compound, symmetry, theory, net moment [μB per atom]
FeRe5B2, Amm2, r²SCAN, 0.00